First-principles data

Within DD-PBE0 + transition-state theory with r2SCAN prefactors, oxygen vacancy (V_O) in amorphous indium zinc oxide with In:Zn = 5:1 (realization no. 3 of the 174-atom cell) (remark: a learned potential made the glass; not checked against measurements; corrected for the glass's own relaxation) is found to have an E_a(D) of the defect (q = +2, 100–400 °C) of 1.38 eV and a log D_0 (base 10, D_0 in cm²/s) from the Arrhenius relation D = D_0 exp(-E_a/kT), q = +2, 100 to 400 °C of -0.4.
Within r2SCAN + transition-state theory, a-In-Ga-Zn-O (In:Ga:Zn = 1:1:4) containing an H_i defect (realization no. 6 of the 156-atom cell) (remark: a learned potential made the glass; the activation energy is too high, to judge by measurements) is found to have an E_a(D) of the defect (q = +1, 100–400 °C) of 1.15 eV and a log D_0 (base 10, D_0 in cm²/s) from the Arrhenius relation D = D_0 exp(-E_a/kT), q = +1, 100 to 400 °C of -0.8.
Within HSE06 (relaxed in HSE06) + transition-state theory with r2SCAN prefactors, missing oxygen atom in amorphous In-Ga-Zn oxide with In, Ga and Zn in the atomic ratio 1:1:2 (realization no. 4 of the 162-atom cell) (remark: a learned potential made the glass; not checked against measurements; corrected for the glass's own relaxation) is found to have an E_a(D) of the defect (q = +2, 100–400 °C) of 0.95 eV and a log D_0 (base 10, D_0 in cm²/s) from the Arrhenius relation D = D_0 exp(-E_a/kT), q = +2, 100 to 400 °C of -2.5.
Within HSE06 (relaxed in HSE06) + transition-state theory with r2SCAN prefactors, missing oxygen atom in amorphous In-Ga-Zn oxide with In, Ga and Zn in the atomic ratio 3:2:1 (realization no. 3 of the 174-atom cell) (remark: a learned potential made the glass; not checked against measurements; corrected for the glass's own relaxation) is found to have an E_a(D) of the defect (q = +2, 100–400 °C) of 1.13 eV and a log D_0 (base 10, D_0 in cm²/s) from the Arrhenius relation D = D_0 exp(-E_a/kT), q = +2, 100 to 400 °C of -2.2.
Within HSE06 + transition-state theory with r2SCAN prefactors, missing oxygen atom in amorphous In-Ga-Zn oxide with In, Ga and Zn in the atomic ratio 4:1:1 (realization no. 7 of the 174-atom cell) (remark: a learned potential made the glass; not checked against measurements) is found to have an E_a(D) of the defect (q = +2, 100–400 °C) of 1.40 eV and a log D_0 (base 10, D_0 in cm²/s) from the Arrhenius relation D = D_0 exp(-E_a/kT), q = +2, 100 to 400 °C of -2.2.
Within HSE06 (relaxed in HSE06) + transition-state theory with r2SCAN prefactors, missing oxygen atom in amorphous In-Ga-Zn oxide with In, Ga and Zn in the atomic ratio 3:1:1 (realization no. 3 of the 168-atom cell) (remark: a learned potential made the glass; not checked against measurements; the highest saddle's energy is only estimated) is found to have an E_a(D) of the defect (q = +2, 100–400 °C) of 1.35 eV and a log D_0 (base 10, D_0 in cm²/s) from the Arrhenius relation D = D_0 exp(-E_a/kT), q = +2, 100 to 400 °C of -1.3.
Within r2SCAN + transition-state theory, H interstitial in an amorphous Ga-Zn mixed oxide (Ga:Zn = 2:1 by moles of metal) (realization no. 3 of the 168-atom cell) (remark: a learned potential made the glass; the activation energy is too high, to judge by measurements) is found to have an E_a(D) of the defect (q = +1, 100–400 °C) of 1.25 eV and a log D_0 (base 10, D_0 in cm²/s) from the Arrhenius relation D = D_0 exp(-E_a/kT), q = +1, 100 to 400 °C of -1.6.
an O vacancy in amorphous InGaZnO4 of low density (4.75 g/cm³) (168-atom sample no. 5) was studied in HSE06 + transition-state theory with r2SCAN prefactors (remark: a learned potential made the glass; not checked against measurements; corrected for the glass's own relaxation), where its E_a(D) of the defect (q = +2, 100–400 °C) equals 1.45 eV and its log D_0 (base 10, D_0 in cm²/s) from the Arrhenius relation D = D_0 exp(-E_a/kT), q = +2, 100 to 400 °C equals -1.3.